DFT results

Q: What does MACE-MPA-0+D3(BJ) (machine-learned potential) give for Br1 I2 La1 (Cmcm, orthorhombic)?
A: The bulk modulus B is 15 GPa.

Task: estimate the PET-OMat-S (machine-learned potential) result for Cr1 Pt4 V3 (I4/mmm, tetragonal).
Answer: bulk modulus B 212 GPa

Q: What does PBEsol give for Co2 Ir1 Pd1 Si2 (P4mm, tetragonal)?
A: The bulk modulus B is 242 GPa.

Q: What does SevenNet-l3i5+D3(BJ) (machine-learned potential) give for CaLaAgTe3 (P21/m)?
A: The bulk modulus B is 37 GPa.

Q: What does PBEsol give for Co1 Cu1 Ni1 (P4mm, tetragonal)?
A: The bulk modulus B is 209 GPa.

Q: What does PET-OMAD-S (machine-learned potential) give for Pd2 Pt6 W1 (Immm, orthorhombic)?
A: The bulk modulus B is 253 GPa.

Task: estimate the PBEsol result for Ge1 La1 N1 Ru2 (Cmcm, orthorhombic).
Answer: bulk modulus B 178 GPa

Task: estimate the SevenNet-0+D3(BJ) (machine-learned potential) result for Hf2 S5 Se1 Zr1 (Cm, monoclinic).
Answer: bulk modulus B 43 GPa

Task: estimate the r2SCAN result for P2 Pb2 Se6 Sn1 (P3, trigonal).
Answer: bulk modulus B 34 GPa

Q: What does PET-MAD-S 1.6 (machine-learned potential) give for HfTiV3Mo2 (C2/m)?
A: The bulk modulus B is 152 GPa.

Q: What does PBEsol give for Ir1 Ti1 (Cmcm, orthorhombic)?
A: The bulk modulus B is 248 GPa.

Task: estimate the PBEsol result for Si6 V1 W2 (I4/mmm, tetragonal).
Answer: bulk modulus B 216 GPa